Computed values

1. SnGeO4 [I4_1md, no. 109]: PET-OMAD-S (machine-learned potential) volume 10.8 Å³/atom